HISS predicts that a regular arsenic-arsenic bond near the interface of Al2O3 with the arsenic-terminated (001) face of In0.5Ga0.5As (1.2 Å into the In0.5Ga0.5As from interface 2, the lower As-terminated (001) face of In0.5Ga0.5As against Al2O3, total charge 0, reaction: As-As + H2 → As-H + H-As) (remark: one path at one site in one model; a higher saddle may be missing; more than one step, with one saddle converged; not checked against measurements) has an E_TS relative to neutral site + H2(g) of 0.87 eV. r2SCAN gives an O vacancy near the interface of amorphous HfO2 on amorphous InGaZnO4 (0.7 Å into the amorphous HfO2 from interface 2, total charge 0, reaction: the O vacancy + H2 → 2 H on its cations) (remark: one path at one site in one model; a lower spin state wasn't relaxed; not checked against measurements) an E_TS relative to neutral site + H2(g) of 0.81 eV. HISS gives an O vacancy near the interface of amorphous SiO2 on amorphous InGaZnO4 (6.3 Å into the amorphous InGaZnO4 from interface 2, total charge 0, reaction: the O vacancy + H2 → 2 H on its cations) (remark: one path at one site in one model; an end point may not be fully relaxed; more than one step, with one saddle converged; not checked against measurements) an E_TS relative to neutral site + H2(g) of 1.41 eV. HSE06+D3(BJ) gives V_S near the interface of amorphous SiO2 deposited on monolayer MoS2 (1.5 Å into the monolayer MoS2 from interface 1, total charge 0, reaction: the S vacancy + H2 → 2 H on its cations) (remark: one path at one site in one model; a higher saddle may be missing; a lower spin state wasn't relaxed; not checked against measurements) an E_TS relative to neutral site + H2(g) of 0.50 eV. RPBE predicts that regular Zn–O bond near the interface between amorphous InGa3Zn2O8 and amorphous Al2O3 on top of it (0.5 Å into the amorphous InGa3Zn2O8 from interface 2, total charge 0, reaction: Zn-O + H2 → Zn-H + H-O) (remark: one path at one site in one model; the H2 is bound to the site; not checked against measurements) has an E_TS relative to neutral site + H2(g) of 1.78 eV and an E_FS − E(site⁰) − E(H2, gas) of 1.69 eV. HSE06 predicts that a regular Hf-O bond near the interface of HfO2 on Si(001) (1.7 Å into the amorphous HfO2 from interface 1, the upper (001) face of Si against HfO2, total charge 0, reaction: among the atoms of Hf-O + H2, a step that breaks Si-O and H-H and forms Si-H, O-Hf and O-H) (remark: one path at one site in one model; a more direct path may be much lower; an end point may not be fully relaxed; more than one step, with one saddle converged; not checked against measurements) has an E_TS relative to neutral site + H2(g) of 2.63 eV.